Simulation summary

gas-phase reaction IrCp(CO)2 → IrCp(CO) + CO by r²SCAN+rVV10//PBE0-D3(BJ) (remark: not checked against measurements; a ground state's spin is unsure) => reaction enthalpy at 298 K 299.4 kJ/mol
gas-phase reaction Ru(acac)2(CO)2 + H2 → RuH(acac)(CO)2 + Hacac, acac: acetylacetonato by r²SCAN-D4//PBE0-D3(BJ) (remark: not checked against measurements) => reaction enthalpy at 298 K 65.7 kJ/mol